diffusion Monte Carlo on cohesion (with LDA's fixed nodes, against r2SCAN+rVV10) predicts that triclinic (ClO2F)2(Cl2)(ClF3)2 in P-1 has a DMC correction to E_coh of -0.31 eV atom⁻¹. diffusion Monte Carlo on cohesion (with LDA's fixed nodes, against r2SCAN) predicts that orthorhombic YBeScO4 in Pnma has a DMC correction to E_coh of 0.02 eV atom⁻¹. diffusion Monte Carlo on cohesion (with LDA's fixed nodes, against r2SCAN+rVV10) predicts that LiBaF3 in Pm-3m has a DMC correction to E_coh of -0.11 eV atom⁻¹. diffusion Monte Carlo on cohesion (with LDA's fixed nodes, against r2SCAN) predicts that LaBr2F in P63/mmc has a DMC correction to E_coh of 0.25 eV atom⁻¹. diffusion Monte Carlo on cohesion (with LDA's fixed nodes, against r2SCAN) gives bcc TeF6 in Im-3m a DMC correction to E_coh of -0.24 eV atom⁻¹. diffusion Monte Carlo on cohesion (with LDA's fixed nodes, against r2SCAN) predicts that alpha-Be3N2 has a DMC correction to E_coh of -0.26 eV atom⁻¹. diffusion Monte Carlo on cohesion (with LDA's fixed nodes, against r2SCAN) gives Be4AlC2N in P3m1 a DMC correction to E_coh of -0.23 eV atom⁻¹. diffusion Monte Carlo on cohesion (with LDA's fixed nodes, against r2SCAN+rVV10) gives chalcopyrite MgSiAs2 a DMC correction to E_coh of -0.19 eV atom⁻¹. diffusion Monte Carlo on cohesion (with LDA's fixed nodes, against r2SCAN) predicts that cubic CsRbKP in F-43m has a DMC correction to E_coh of 0.04 eV atom⁻¹. diffusion Monte Carlo on cohesion (with LDA's fixed nodes, against r2SCAN) predicts that BeTe in F-43m has a DMC correction to E_coh of -0.09 eV atom⁻¹. diffusion Monte Carlo on cohesion (with LDA's fixed nodes, against r2SCAN) gives Ruddlesden-Popper Ba2ZrO4 a DMC correction to E_coh of -0.07 eV atom⁻¹. diffusion Monte Carlo on cohesion (with LDA's fixed nodes, against r2SCAN) gives monoclinic Li6Zr2O7 in C2/c a DMC correction to E_coh of 0.05 eV atom⁻¹. diffusion Monte Carlo on cohesion (with LDA's fixed nodes, against r2SCAN+rVV10) predicts that TeO3 in R-3c has a DMC correction to E_coh of -0.50 eV atom⁻¹. diffusion Monte Carlo on cohesion (with LDA's fixed nodes, against r2SCAN+rVV10) predicts that triclinic ClO2F in P1 has a DMC correction to E_coh of -0.31 eV atom⁻¹. diffusion Monte Carlo on cohesion (with LDA's fixed nodes, against r2SCAN+rVV10) predicts that MgAl2O4 spinel in Fd-3m has a DMC correction to E_coh of -0.15 eV atom⁻¹. diffusion Monte Carlo on cohesion (with LDA's fixed nodes, against r2SCAN) predicts that Y3ScO6 in R-3 has a DMC correction to E_coh of -0.04 eV atom⁻¹. diffusion Monte Carlo on cohesion (with LDA's fixed nodes, against r2SCAN+rVV10) gives beta-SeO2 a DMC correction to E_coh of -0.29 eV atom⁻¹. diffusion Monte Carlo on cohesion (with LDA's fixed nodes, against r2SCAN+rVV10) gives monoclinic ClOF3 in Cm a DMC correction to E_coh of -0.38 eV atom⁻¹. diffusion Monte Carlo on cohesion (with LDA's fixed nodes, against r2SCAN+rVV10) predicts that trigonal Be11C4N2 in P3m1 has a DMC correction to E_coh of -0.41 eV atom⁻¹. diffusion Monte Carlo on cohesion (with LDA's fixed nodes, against r2SCAN+rVV10) gives orthorhombic Ba2MgBe3P4 in C222 a DMC correction to E_coh of -0.34 eV atom⁻¹. diffusion Monte Carlo on cohesion (with LDA's fixed nodes, against r2SCAN+rVV10) gives trigonal SbTeI in P3m1 a DMC correction to E_coh of -0.19 eV atom⁻¹. diffusion Monte Carlo on cohesion (with LDA's fixed nodes, against r2SCAN) gives YAlO3 perovskite a DMC correction to E_coh of 0.07 eV atom⁻¹. diffusion Monte Carlo on cohesion (with LDA's fixed nodes, against r2SCAN) predicts that antifluorite Rb2O has a DMC correction to E_coh of 0.02 eV atom⁻¹. diffusion Monte Carlo on cohesion (with LDA's fixed nodes, against r2SCAN+rVV10) gives monoclinic ZrS3 in P21/m a DMC correction to E_coh of -0.06 eV atom⁻¹.